Simulation summary

## Ga3AlAs4 in Amm2, Ge substituting for Al, 25% Ge
DFT (PBEsol) results
lattice parameter a: 4.059 Å
b-axis lattice constant: 8.046 Å
c-axis length: 11.38 Å
mean distance between the dopant and its 4 nearest neighbours: 2.510 Å
relative change in volume per atom: 0.922 %

## TlVO3 in Pbcm, (010) surface, 11.0 Å film
DFT (PBEsol) results
theoretical band-gap energy: 2.71 eV

## Sc2Se2Te in R3m, neutral Se vacancy (6-fold site), under -1% of biaxial strain in the (0001) plane, 35-atom cell, from the pure elements
PBE+D3(BJ) results
remark: doubtful
formation energy: 4.19 eV

## tetragonal ordered TiGa0.5Al0.5 in P4/mmm, No. 123, (110) surface plane, slab thickness = 8.0 Å
DFT (PBE) results
average DOS within approximately ±0.2 eV of the Fermi level: 1.117 states/eV per atom

## magnesium iodide (MgI2), ultrathin sheet
hybrid DFT (HSE06) results
ionisation energy: 7.04 eV

## tetragonal AlN3Sc2 in I4/mmm, No. 139
r2SCANh results
theoretical band-gap energy: 1.33 eV

## monoclinic BiI2SbSe2 in P21/m, No. 11
PET-OMat-S+D3(BJ) (machine-learned potential) results
Voigt–Reuss–Hill shear modulus: 8.89 GPa
polycrystalline Young's modulus (Hill): 23.24 GPa
Poisson's ratio (Hill): 0.307

## cubic germanium antimonide (GeSb) in Fm-3m, No. 225, (001) surface plane, slab thickness = 14.3 Å
optB88-vdW results
remark: doubtful: it includes the strain energy of another functional's geometry
surface energy per unit area: 0.47 J m-2

## C40 niobium disilicide in P6222, No. 180, (0001) surface plane, slab thickness = 6.6 Å
DFT (PBEsol) results
average distance from each atom to its closest neighbor: 2.579 Å
vertical distance between the film's topmost and bottommost nuclei: 4.453 Å
minimum interatomic distance: 2.552 Å

## trigonal ordered Mg0.25Cd0.25Zn0.5O in P3m1, No. 156, (11-20) surface plane, slab thickness = 6.6 Å
PBE+D3 results
CBM depth below vacuum: 4.02 eV

## w-boron nitride in P63mc, No. 186, (11-20) surface plane, slab thickness = 3.8 Å
HSE06@PBE results
CBM depth below vacuum: 3.52 eV
observed: BN (cubic, F-43m): electron affinity -0.3 eV

## orthorhombic CMoW in Pna21, No. 33
DFT (PBE) results
average volume per atom: 12.5 A^3/atom